First-principles data

Hydrogen in an interstitial position (H$_{\mathrm{i}}$) in 4H-SiC (polytype 4H, total charge Q = +1) was studied in HSE06, where its d(H–C) to the closest C atom equals 1.12 Å, its d(H–Si) to the closest Si atom equals 1.77 Å, its separation of hydrogen from its 2nd nearest neighbouring carbon atom equals 2.05 Å, its interatomic distance r(H–Si) to the 2nd through 3rd closest Si atoms equals 2.07 Å and its hydrogen–carbon separation for the 3rd to 4th closest neighbouring carbon atoms equals 2.36 Å.